| crystal | case | theory | remark | result |
|---|---|---|---|---|
| thermal ALD of NiSi on Ni/Si-terminated NiSi(010) (axes b < a < c) from NiCp(NO), then SiH3Cl | doses: 10 Pa for 2 s then 100 Pa for 10 s, with 5 s purges | a mean-field microkinetic model on optB88-vdW//rev-vdW-DF2 (worse than guessing on published processes) | this model missed its lab check; growth from the precursor alone may be false; the model has no sink for the precursor's carbon, so any that stays limits growth; no growth of NiSi, with solid Si3N4 favoured; that may be false, as this functional puts deposition too far uphill | net Ni gain per ALD cycle at a substrate temperature of 400 °C 0.00 atoms/nm²; net Si gain per ALD cycle at a substrate temperature of 400 °C 0.00 atoms/nm² |
| thermal ALD of Ni on Ni(111) from Ni(iPr-dad)2, then HCOOH | doses: 10 Pa for 2 s then 100 Pa for 10 s, with 5 s purges, iPr-dad: 1,4-diisopropyl-1,4-diazabutadiene | a mean-field microkinetic model on optB88-vdW//rev-vdW-DF2 (worse than guessing on published processes) | this model missed its lab check; the model has no sink for the precursor's carbon, so any that stays limits growth; self-limited growth | net Ni gain per ALD cycle at a substrate temperature of 400 °C 1.4 atoms/nm² |